First-principles data

* silicon monoselenide (SiSe) (space group Cmc21, No. 36), (010) facet: r2SCAN+D4 specific surface energy 0.12 J m⁻²
* Cu6Zn3Sn3Se4S8 (space group Cm), (001) surface: DFT-r2SCAN (remark: may be polar) specific surface energy 0.88 J m⁻²
* In6Cu6Y (space group Immm, No. 71), (010) facet: DFT-r2SCAN specific surface energy 1.01 J m⁻²
* Cu2PbSiS4 (space group P3221, No. 154), (0001) facet: DFT-r2SCAN specific surface energy 0.35 J m⁻²